the third transition state in the aqueous cleavage of the In-As bond of In(OH)2(H2O)-AsH2 (a cluster model of InAs) by H2SO4, 3 further explicit waters, etchant at 1 mol/L, its parts already together, a path on which the metal first binds the new group; at this point: In-As breaks by ωB97M-V/SMD//B3LYP-D4 → In-As Wiberg bond order (bond to the leaving group) 0.24, intrinsic atomic orbital (IAO) charge on the In center 1.50 e, IAO charge on the leaving As 0.20 e